Calculated properties

Q: What does r2SCAN on r2SCAN+rVV10 geometries give for an N atom (bonded to 2 C and Hf; N-C 1.45 to 1.46 Å, N-Hf 2.06 Å) of intact adsorbed Hf(NEtMe)4 on bare Cu(111) surface (coverage 0.67 per nm²) (remark: the hole is probably overscreened in this small cell; a charge-transfer final state, so the main line may lie higher)?
A: The Bader charge of N (with the core hole, counting its charge) is -1.19 e and the adsorbate's gain of Bader electrons with the core hole (which overstates the charge transfer) is 0.52.

Task: estimate the DFT (r2SCAN) result for a nitrogen atom occupying an oxygen lattice site complexed with a hafnium atom occupying a lanthanum lattice site (N_{O}–Hf_{La}) in hexagonal La2O3 (charge -2, on the O site with 4 La at 2.37 to 2.45 Å, atom: N with 1 Hf at 2.02 Å and 4 La at 2.44 to 3.28 Å, part of the defect).
Answer: Bader charge of N (ground state) -1.73 e

Q: What does DFT (r2SCAN) give for a magnesium atom occupying an aluminum lattice site complexed with a boron atom occupying an aluminum lattice site (Mg_{Al}–B_{Al}) in wurtzite AlN [P6_3mc, No. 186] (charge -1, atom: N with 1 B at 1.59 Å, 2 Al at 1.89 to 1.90 Å and 1 Mg at 2.07 Å, 1.6 Å from the defect)?
A: The Bader charge of N (ground state) is -2.32 e and the change in the Bader charge of N (from the perfect crystal) is 0.08 e.

Task: estimate the r2SCAN on r2SCAN+rVV10 geometries result for an N atom (bonded to 2 C and Ta) of intact adsorbed Ta(NtBu)(NEt2)3 on bare β-Si3N4(0001) (coverage 0.67 per nm²) (remark: the surface is metastable, as it has a lower form).
Answer: Bader charge of N (ground state) -1.23 e, Bader charge of N (with the core hole, counting its charge) -1.18 e and adsorbate's gain of Bader electrons with the core hole (which overstates the charge transfer) 0.18

Task: estimate the r2SCAN on r2SCAN+rVV10 geometries result for an N atom (bonded to 2 C and Ti, and to Ga of the surface; one of 2 alike) of intact adsorbed Ti(NMe2)4 on pristine GaAs(110) (coverage 0.74 per nm²).
Answer: Bader charge of N (ground state) -1.26 e, Bader charge of N (with the core hole, counting its charge) -1.22 e, adsorbate's gain of Bader electrons with the core hole (which overstates the charge transfer) 0.29 and range of the initial-state N 1s shifts over the like atoms (highest less lowest) 0.16 eV

Q: What does r2SCAN on r2SCAN+rVV10 geometries give for an N atom (in C12H30N3Ti; bonded to 2 C and Ti; one of 3 alike) of the adsorbed product of the step O-H* + Ti(NEt2)4 → O-Ti(NEt2)3* + HNEt2 on hydroxylated (001) surface of anatase TiO2 with 4.7 terminal OH groups per nm² (coverage 0.78 per nm²) (remark: the real surface's full reconstruction is left out; the product may have lower forms)?
A: The Bader charge of N (ground state) is -1.22 e, the Bader charge of N (with the core hole, counting its charge) is -1.18 e and the adsorbate's gain of Bader electrons with the core hole (which overstates the charge transfer) is 0.13.

Task: estimate the r2SCAN on r2SCAN+rVV10 geometries result for an N atom (bonded to 2 C and Hf, and to Pt of the surface; one of 3 alike) of intact adsorbed HfCp(NMe2)3 on bare Pt(111) surface (coverage 0.94 per nm²).
Answer: Bader charge of N (ground state) -1.14 e, Bader charge of N (with the core hole, counting its charge) -1.15 e and adsorbate's gain of Bader electrons with the core hole (which overstates the charge transfer) 0.70

Q: What does r2SCAN on r2SCAN+rVV10 geometries give for an N atom (bonded to 2 C and Si, and to Hf of the surface) of intact adsorbed SiH3(NEt2) on HfO2 (amorphous, 6.7 surface OH per nm²) (coverage 0.84 per nm²) (remark: one small patch, and a learned potential made the glass)?
A: The Bader charge of N (ground state) is -1.49 e, the Bader charge of N (with the core hole, counting its charge) is -1.32 e and the adsorbate's gain of Bader electrons with the core hole (which overstates the charge transfer) is 0.15.

Q: What does DFT (r2SCAN) give for a titanium atom occupying an indium lattice site complexed with a nitrogen atom occupying an oxygen lattice site (Ti_{In}–N_{O}) in cubic In2O3 (charge 0, on the In site with 6 O at 2.13 to 2.23 Å, atom: N with 1 Ti at 1.86 Å and 3 In at 2.22 to 2.25 Å, part of the defect)?
A: The Bader charge of N (ground state) is -1.47 e.

Q: What does DFT (r2SCAN) give for N trapped at a vacancy of Ti in TiSi2 [Cmcm, No. 63] (N next to 3 Si and 1 Ti)?
A: The Bader charge of N is -2.30 e and the Bader volume of N is 13.0 Å³.

Task: estimate the r2SCAN on r2SCAN+rVV10 geometries result for an N atom (in C6H18N3Ti; bonded to 2 C and Ti; one of 2 alike) of the adsorbed product of the step Ti(NMe2)4 → Ti(NMe2)3* + NMe2* on bare Co(0001) (coverage 1.19 per nm²) (remark: the product may have lower forms; the hole is probably overscreened in this small cell).
Answer: Bader charge of N (with the core hole, counting its charge) -1.18 e and adsorbate's gain of Bader electrons with the core hole (which overstates the charge transfer) 0.75